We ran r²SCAN+rVV10 on a SrTiO3–SrHfO3 perovskite superlattice with (110) orientation (1/3 cation-layer period, stress-free, P21 symmetry) (remark: not checked against measurements) and found that its maximum displacement of oxygen atoms from their ideal sites is 0.43 Å.